DFT results

| Formula | Case | Functional | Remark | Defect-induced initial-state Ge 2p binding-energy shift averaged over 2 atoms 4.2 Å from the defect center [eV] | Defect-induced initial-state ΔEB(Ge 2p) for one atom at a distance of 4.3 Å from the defect center [eV] |
|---|---|---|---|---|---|
| GeO2 on Ge(001) | interstitial H (charge +1; 7.3 Å into the Ge from the interface; nearest its centre are H at 0.0 Å, Ge at 1.7 Å and Ge at 1.7 Å) in a stack | PBEsol on HSE06 geometries | atoms' shifts narrowly missed their lab check; one small model of the interface | 0.22 | 0.22 |